First-principles data

Ti2V2ZnAlC2 (space group Imm2) / r²SCAN / volume 12.7 Å³/atom
Ag8Ge (space group I4/mmm) / PET-OMat-S (machine-learned potential) / bulk modulus 84 GPa
HfSeHBr (space group R3m), isolated sheet, layer number N = 1 / DFT-LDA / theoretical minimum direct band gap 2.125 eV
AlCsCl4 (space group Pnma), S(Cl) center (site 1 of 3), 1 in every 32 substituted / HSE / energy of substitution 2.89 eV
Zn2CdTe3 (100) (space group Cmc2_1), 19.7 Å thick film / GGA-PBEsol / conduction band minimum below the vacuum level 3.77 eV
AuCaSrSi3 (space group Fmmm) / AM05 / DOS near EF (about ±0.4 eV) 0.230 states/eV per atom
RuSc2GeSi (010) (space group C2/m), 4.0 Å thick film / GGA-PBEsol / DOS near EF (about ±0.2 eV) 0.961 states/eV per atom
SrBa2B2O6 (space group C2/m), v(B) (q = 0) center, 33-atom supercell / AM05 / cell spin magnetic moment 3 μ_B / highest spin magnetic moment among all atomic sites 1.029 μ_B
Pb2GeTe2Se (space group C2/c) / WC (remark: doubtful: it includes the strain energy of another functional's geometry) / excess enthalpy over a mechanical mixture of Immm Pb2GeTe3 and Immm Pb2GeSe3 6.740 meV per atom
NiPd3 (100) (space group I4/mmm), 5.7 Å thick film / GGA-PBEsol / WF 5.10 eV
Cs2PtP2 (space group C2/c), C substituting for P, 1 in 12 / r²SCAN / theoretical ε(lowest unoccupied) − ε(highest occupied) 0.385 eV
Au3SrSi2 (space group C2/m) / HISS / theoretical energy gap 0.00 eV
LaYGa2 (space group P4/mmm), (110) surface, 20.5 Å film / optPBE-vdW (remark: doubtful: it includes the strain energy of another functional's geometry) / surface energy σ 1.01 J/m²
Ga5AlN5As (space group Cm), neutral Ga vacancy (site 1 of 5), 36-atom cell / GGA-PBEsol / DOS near EF (about ±0.4 eV) 0.176 states/eV per atom
orthorhombic MoO3, vanadium at the Mo position, 25% V substitution / rVV10 (remark: doubtful: the moment doesn't fit the electron count, so bands are partly filled on this k-mesh) / theoretical largest energy gap near the Fermi level 0.996 eV / theoretical ε(lowest unoccupied) − ε(highest occupied) 0.000 eV [expt.: undoped MoO3 (Pnma): band gap = 2.9 eV]
SrMgPd4Sn2 (space group R-3m), (11-20) surface, 9.0 Å film / rev-vdW-DF2 (remark: doubtful: it includes the strain energy of another functional's geometry) / surface energy σ 0.97 J/m²
Ge2Si (100) (space group P2_1), film thickness: 11.7 Å, termination: H / DFT-LDA / conduction band minimum below the vacuum level 3.91 eV
HfMoCr4 (space group F-43m) / r²SCAN / DOS near EF (about ±0.4 eV) 0.986 states/eV per atom
ordered La2AsTe0.5S0.5 (space group Imma), v(Te) (q = 0) center, 32-atom supercell / HSE / DOS near EF (about ±0.4 eV) 0.370 states/eV per atom
BiInS3 (space group Pnma) / PET-MAD-S 1.6 (machine-learned potential) / shear modulus (VRH average) 18.30 GPa / VRH-averaged elastic modulus E 46.65 GPa / Poisson's ratio (Hill) 0.275 / longitudinal sound velocity vl (polycrystalline) 3.221 km/s / polycrystalline transverse sound velocity 1.795 km/s / elastic Debye temperature θD 204.7 K
monoclinic ZrO2 (space group P2_1/c), Sb(Zr) center, 1 in every 16 substituted / HSE / theoretical largest energy gap near the Fermi level 2.400 eV / theoretical ε(lowest unoccupied) − ε(highest occupied) 1.218 eV / cell spin magnetic moment 1 μ_B / highest spin magnetic moment among all atomic sites 0.200 μ_B [expt.: undoped ZrO2 (monoclinic, P21/c): band gap = 5.83 eV (direct)]
beta-WP2, Au(W) center, 25% Au substitution / r²SCAN / lattice parameter a 3.223 angstrom / cell length b 11.40 angstrom / lattice constant c 5.130 angstrom / mean dopant–neighbour distance over the 7 closest atoms 2.633 angstrom / ΔV/V (per-atom volumes) 6.213 %
K2NaInAs2 (space group C2/c), Ge substituting for As, 1 in 8 / AM05 / cell spin magnetic moment 1 μ_B / highest spin magnetic moment among all atomic sites 0.241 μ_B
CaCsBr3 (110) (space group Cmcm), 12.4 Å thick film / DFT-LDA / IP 6.46 eV
AlIn2BSb4 (space group Amm2) / DFT-LDA / DOS near EF (about ±0.4 eV) 0.099 states/eV per atom
Cu3RuY4 (space group P4/mmm) / DFT-LDA / theoretical energy gap 0.00 eV
Ni2CoTa (100) (space group I-4m2), 7.2 Å thick film / EAM (force field) / surface energy σ 2.14 J/m²
In4Cu3Mn (space group I4/mmm) / GGA-PBEsol / volume 16.4 Å³/atom
Sc3Ir2Sn (space group P4/mmm) / GGA-PBEsol / DOS near EF (about ±0.4 eV) 0.447 states/eV per atom
HfAuIn (space group Cmcm), (001) surface, 8.4 Å film / r²SCAN / WF 3.89 eV
ordered CoNiSi1.5Ge2.5 (space group Cm), v(Ge) (q = 0) center (next to 2 Co, 2 Ge, 2 Ni and 5 Si), 36 atoms per supercell, pure elements as reference / BEEF-vdW (remark: doubtful: it includes the strain energy of another functional's geometry) / E_f 1.17 eV
BiIn5Mg2 (100) (space group Pbam), 6.8 Å thick film / HSE / theoretical energy gap 0.00 eV